DFT results

Task: estimate the DD-r²SCAN result for N on O's site next to interstitial F in alpha-quartz SiO2 (P3221) (net spin 1 μB at charge +1 and 0 μB at charge 0) (remark: such barriers missed their lab check, and real ones can be far lower).
Answer: classical capture barrier from the configuration-coordinate curves (hole capture at charge 0) 0.60 eV and Marcus capture barrier (hole capture at charge 0) 0.45 eV

Task: estimate the r²SCAN+rVV10 with HSE06 band edges result for Ag_Ge in ordered GeSe₀.₇₅S₀.₂₅ (P1̄) (ordered alloy, 2i, first shell of 1 S plus 2 Se averaging 2.53 Å, optimal growth conditions for this defect, elemental-referenced chemical potentials 0 eV for Ag and 0 eV for Ge) (remark: a lower state may be missing; not checked against measurements).
Answer: formation energy with Fermi level at valence band top (charge -2) 2.70 eV and formation energy with Fermi level at valence band top (charge -3) 3.77 eV

Q: What does DFT-HSE06 give for Be migration by the interstitial mechanism in CaF2 (Fm-3m) (path: the lowest for long-range travel, charge +2) (remark: not checked against measurements)?
A: The migration barrier is 0.91 eV.

Task: estimate the RPBE on rescaled r²SCAN geometries result for a free-standing 1.86 nm thick (110) film of RuSi (Pm-3m) (9 atomic layers) (remark: not checked against measurements).
Answer: excess energy over the bulk crystal (0 K) 0.122 eV/atom and excess energy per nominal surface area (0 K) 1.43 J/m²

Task: estimate the DFT-PBEsol result for (N, F) co-doped SrZrO₃ perovskite (1 N and 1 F on O sites per 8 f.u.) (lowest-energy configuration found, zero stress, space group P1, pseudocubic axes with a ≤ b ≤ c) (remark: not checked against measurements; the cell is polar, so this may be a frozen ferroelectric's response; includes local shifts around the defects).
Answer: ionic polarization from formal charges 1.6 μC/cm²

Task: estimate the PBEsol on rescaled r²SCAN geometries result for an unsupported Ø 1.3 nm nanowire with [111] axial orientation, made of RhSi (P2₁3) (84 atoms per unit cell, composition Rh₄₂Si₄₂) (remark: partly reconstructed from the ideal cut).
Answer: density of states at the Fermi level 0.425 states/(eV atom)

Q: What does DFT-HSE06 give for O vacancy in the vicinity of the a-SiO₂/a-La₂O₃ interface (distance to interface 2 = 1.5 Å, in a-SiO₂, nearest neighbors 1 × La, 2 × Si) (remark: one site in one model; includes a wider rearrangement of the stack; not converged with the cell's size; this method missed its lab check)?
A: The transition level above valence band of amorphous SiO2 (+1/0) is 4.80 eV and the transition level below conduction band of amorphous SiO2 (+1/0) is 2.67 eV.

Q: What does DFT-HSE06 give for Al_Pb in B1 PbSe (atoms exchanged with reservoirs of the pure elements) (remark: not checked against measurements)?
A: The formation energy with Fermi level in mid gap is -0.27 eV, the most stable charge with Fermi level in mid gap is 1 e and the formation energy with Fermi level at valence band top (charge +1) is -0.63 eV.

Q: What does HSE06 on r²SCAN geometries give for a Ga atom (bonded to 4 O; 3.30 Å from the defect) at an O vacancy holding one H (charge -1; as H on metal; the missing O was bonded to 2 In, 1 Ga and 1 Zn; nearest metals In at 1.8 Å, Zn at 1.9 Å, Ga at 2.3 Å, In at 2.6 Å and Zn at 3.0 Å) in a-InGaZnO₄ (remark: such values missed their lab check; a learned potential made the glass; it may ionize in a larger cell; metals trap two of the electrons, and in HSE06 such forms are almost never as stable as charge +1; the sign means little, as η is near 1)?
A: The quadrupole coupling C_Q of ⁷¹Ga is -22.5 MHz.

Q: What does r²SCAN+rVV10 with PBEsol's Born charges and ε∞ give for a MgO/CaO superlattice (rock salt, (111) orientation) (cation planes per layer: 3/1, cell: stress-free, space group: R3̄m, axes: pseudocubic a ≤ b ≤ c, T: 0 K, single domain, constant strain) (remark: not checked against measurements; r2SCAN+rVV10 misses the rise in permittivity seen in real (Be,Mg)O films)?
A: The permittivity between fields of ±1 MV/cm (normal to the layers) is 11.4, the polarization induced by 1 MV/cm (normal to the layers) is 0.92 μC/cm² and the energy density stored at 1 MV/cm (normal to the layers) is 0.46 J/cm³.

Q: What does r²SCAN molecular dynamics give for the recoil ejection of H from the surface of H-covered Si(110) (one H on each first-layer Si) after incorporating 2.4 HF units per nm² of surface (one trajectory with 3.897 eV imparted along the outward normal to H lying 0.70 Å below the uppermost atom and held to the surface by 1 H-Si bond, 1.25 nm² surface cell at 0 K)?
A: The gain in potential energy (at 2.07 fs) is 1.05 eV, the gain in potential energy (at 4.71 fs) is 2.45 eV, the gain in potential energy (at 8.57 fs) is 3.18 eV and the gain in potential energy (at 13.94 fs) is 3.48 eV.

Q: What does HSE06 ΔSCF on r²SCAN+rVV10 geometries give for a C atom (in C2HF3O2; bonded to 3 F and C) of reacted CF3COOH (inserted into a surface Si-N bond) on a-Si₂N₂O with 1.7 NH₂/nm², 3.4 OH/nm² and 3.4 NH/nm² (surface concentration Γ = 0.85 nm⁻²) (remark: its lab check passed, but had no case like this; one small patch, and a learned potential made the glass; the surface is metastable, as it has a lower form; other products may be lower)?
A: The core-level C 1s binding energy (from the vacuum level of the adsorbate-free surface, calibrated to one measured line) is 297.51 eV.